Q: What does vdW-DF-cx give for KSeO₄ (P1̄)?
A: The electron effective mass is 1.41 mₑ.

Task: estimate the MACE-MPA-0+D3(BJ) (machine-learned potential) result for RbKZrCl₆ (I4̄).
Answer: bulk modulus K 14 GPa

Task: estimate the r²SCAN result for a Rh atom occupying a Pt lattice site in Ba₄PtO₆ (R3̄c) (substituted fraction x = 1/4).
Answer: lattice constant a 10.24 angstrom, unit-cell parameter c 12.68 angstrom, average nearest-neighbor distance at the 6-coordinate dopant site 2.074 angstrom and lattice volume change on a per-atom basis -0.204 %

Q: What does r²SCAN give for the (11-20) surface of NiPt (P3m1) (8.0 Å film)?
A: The average DOS within approximately ±0.2 eV of the Fermi level is 0.780 states/eV per atom, the spin polarisation near the Fermi level is -56.54 % and the maximum spin magnetic moment on a single atom is 1.256 μ_B.

Task: estimate the HSE06 result for Ga₂Se₂Te (I4₁md).
Answer: theoretical widest DOS gap near the Fermi level EF 2.622 eV and theoretical energy of the lowest unoccupied state relative to the highest occupied state 2.622 eV

Task: estimate the r²SCAN result for Pd substituting for Al (site 1 of 2) in D022 VAl3 (I4/mmm) (1 in 27).
Answer: average DOS within approximately ±0.4 eV of the Fermi level 0.431 states/eV per atom

Q: What does PBEsol give for Mn4Cr3Ru (Pmmm) (remark: doubtful)?
A: The average DOS within approximately ±0.4 eV of the Fermi level is 1.322 states/eV per atom, the spin polarisation near the Fermi level is 9.32 %, the largest normal-mode wavenumber at the simulation cell's Brillouin-zone center is 309.8 cm-1 and the maximum spin magnetic moment on a single atom is 2.036 μ_B.

Task: estimate the PBEsol result for TiV₃N (P4/mmm).
Answer: Debye temperature (elastic) 412.9 K

Q: What does PET-OMAD-S (machine-learned potential) give for a Pb atom occupying a Mg lattice site in Mg₂LaPd (Cmcm) (substituted fraction x = 1/12)?
A: The energy of substitution is -0.97 eV.

Q: What does HSE06 give for neutral Si on the Zn site in LaZnAl₂Si (I4mm) (supercell of 25 atoms)?
A: The average DOS within approximately ±0.4 eV of the Fermi level is 0.339 states/eV per atom.

Task: estimate the r²SCAN result for the (110) surface of Mg2NiAg (P4/mmm) (6.5 Å film) (remark: doubtful).
Answer: average DOS within approximately ±0.2 eV of the Fermi level 0.453 states/eV per atom

Task: estimate the revTPSS result for Na₄Al₂Sc₂Te₃Se₅ (Cm).
Answer: hole effective mass (harmonic mean over directions) 0.414 mₑ

Q: What does LDA give for molybdenum diarsenide (Cmc2₁)?
A: The average DOS within approximately ±0.4 eV of the Fermi level is 0.273 states/eV per atom.

Q: What does MACE-MPA-0 (machine-learned potential) give for Hf₂O (P4₂/mnm)?
A: The average volume per atom is 15.4 Å³/atom.

Q: What does HSE06 give for a Ta atom occupying a Mo lattice site in orthorhombic CaMoO₃ (substituted fraction x = 1/8) (remark: doubtful: the cell isn't fully relaxed)?
A: The average DOS within approximately ±0.4 eV of the Fermi level is 0.196 states/eV per atom.

Task: estimate the PBEsol result for Rb₂AgNbS₄ (010) (Fddd) (6.8 Å thick film).
Answer: E_vac − E_VBM 4.77 eV

Task: estimate the r²SCAN result for FeAlGe (001) (P4/nmm) (21.9 Å thick film).
Answer: theoretical band gap 0.00 eV

Task: estimate the HISS result for a neutral He interstitial in RbC (Pnma) (supercell of 32 atoms).
Answer: theoretical widest DOS gap near the Fermi level EF 5.429 eV and theoretical energy of the lowest unoccupied state relative to the highest occupied state 5.429 eV

Task: estimate the r²SCAN result for the (010) surface of Pb5CdSe6 (C2/m) (6.4 Å film).
Answer: electron affinity χ 4.38 eV

Task: estimate the OFR2 result for Ag₂Cu₃Al₈ (110) (Cmmm) (13.7 Å thick film) (remark: doubtful: it includes the strain energy of another functional's geometry).
Answer: specific surface energy 1.10 J/m²

Q: What does r2SCAN+D3(BJ)-ATM give for a neutral Zn monovacancy (site 6 of 8) in Zn₂SeTe (P3m1) (relative to the pure elements, supercell of 48 atoms) (remark: doubtful: it includes the strain energy of another functional's geometry)?
A: The energy of formation is 2.31 eV.

Q: What does BEEF-vdW give for Ru₃CoNi₂ (010) (Cm) (3.9 Å thick film) (remark: doubtful: it includes the strain energy of another functional's geometry)?
A: The specific surface energy is 2.59 J/m².

Task: estimate the BEEF-vdW result for a Ge atom occupying an Au lattice site in δ-AuSn (substituted fraction x = 1/16) (remark: doubtful: it includes the strain energy of another functional's geometry).
Answer: energy of substitution 0.78 eV

Q: What does HSE06 give for an Al atom occupying a Si lattice site (next to 3 Mo, 5 Si and 2 W) in W₃MoGe₂Si₆ (C2/m) (substituted fraction x = 1/18)?
A: The average DOS within approximately ±0.4 eV of the Fermi level is 0.135 states/eV per atom.

Q: What does HSE06 give for a neutral O interstitial in Re₂SeTe₃ (P1̄) (supercell of 36 atoms)?
A: The theoretical widest DOS gap near the Fermi level EF is 1.041 eV and the theoretical energy of the lowest unoccupied state relative to the highest occupied state is 1.041 eV.

Q: What does PBEsol give for Ba2MoCrO6 (Fm-3m)?
A: The average DOS within approximately ±0.4 eV of the Fermi level is 0.243 states/eV per atom, the spin polarisation near the Fermi level is -75.00 % and the maximum spin magnetic moment on a single atom is 2.076 μ_B.

Task: estimate the PBEsol+DMFT result for a Ni atom occupying a Ga lattice site in TlSe-type InGaTe₂ (substituted fraction x = 1/8).
Answer: long-time d-shell moment in the paramagnet (maximum over sites) 0.787 μ_B and max. instantaneous d moment 1.038 μ_B

Q: What does r²SCAN give for Sn substituting for Bi in K4Na2AsBi (P-6m2) (1 in 4) (remark: doubtful: the moment doesn't fit the electron count, so bands are partly filled on this k-mesh)?
A: The total magnetic moment per cell is 1.171 μ_B and the maximum spin magnetic moment on a single atom is 0.320 μ_B.

Q: What does TM give for a Mo atom occupying an Au lattice site in B11 TiAu (P4/nmm) (substituted fraction x = 1/16)?
A: The average DOS within approximately ±0.4 eV of the Fermi level is 0.683 states/eV per atom.

Task: estimate the MACE-MPA-0 (machine-learned potential) result for Hf5Ru4Ni (P4/mmm).
Answer: bulk modulus K 175 GPa

Task: estimate the MS-PBEl result for wurtzite-stannite Ag₂HgSnSe₄ (remark: doubtful: it includes the strain energy of another functional's geometry).
Answer: formation enthalpy -0.20 eV atom⁻¹

Task: estimate the HSE06 result for Ti₃WRu₄ (R3̄m).
Answer: theoretical band gap 0.00 eV